rVV10 predicts that Ge2STeSe2 in No. 8 (remark: doubtful: the gap is so narrow that the bands may be inverted) has an electron effective mass of 0.41 m0. LDA gives Zn3Hg2S5 in No. 160 an electron effective mass of 0.08 m0. SG4 gives AlGaS2Se in No. 8 an electron effective mass of 0.22 m0. PBEsol gives Pd4YLa3O10 in No. 6 an electron effective mass of 1.24 m0. r2SCAN+D4 predicts that K2AuCuTe2 in C2/m has an electron effective mass of 0.35 m0. TASK gives Pb2SO in Pmc21 an electron effective mass of 0.40 m0. vdW-DF3-opt1 predicts that Zn4Se3Te in No. 121 has an electron effective mass of 0.08 m0. PBEsol predicts that Lu2CdSiO6 in No. 148 has an electron effective mass of 0.38 m0. rVV10 predicts that InAlRaBr6 in No. 146 has an electron effective mass of 0.98 m0. LDA gives AlGaBeSe4 in No. 82 an electron effective mass of 0.17 m0. r2SCAN predicts that SnPbSr2O6 in No. 14 has an electron effective mass of 0.49 m0. TASK gives Zn3BeS3Se in No. 160 an electron effective mass of 0.26 m0. r2SCAN predicts that AlIn2Ga2N5 in No. 166 has an electron effective mass of 0.27 m0. r2SCAN predicts that Li2GeO3 (lithium metagermanate) in No. 9 has an electron effective mass of 0.51 m0. PBEsol predicts that AlB2P2Sb in No. 156 (remark: doubtful: the gap is so narrow that the bands may be inverted) has an electron effective mass of 0.36 m0. HSE06 gives Bi4InTl3Ba4 in No. 8 (remark: doubtful) an electron effective mass of 0.25 m0. MGGAC predicts that In2AlGaSe6 in P1 has an electron effective mass of 0.25 m0. r2SCAN+D3(BJ)-ATM predicts that AgScSO5 in C2/c has an electron effective mass of 0.60 m0. AM05 predicts that Be4SO3 in No. 215 has an electron effective mass of 0.45 m0. HSE06 predicts that Ca3Sc2O6 in I4/mmm has an electron effective mass of 1.42 m0. LDA gives LaBiGa2O6 in R3 an electron effective mass of 0.44 m0. LDA predicts that InLi5O4 in No. 10 has an electron effective mass of 0.52 m0. HSE06 gives In4NPAs2 in No. 82 (remark: doubtful: the gap is so narrow that the bands may be inverted) an electron effective mass of 0.03 m0. PBEsol gives K2HSCl in No. 11 an electron effective mass of 0.43 m0.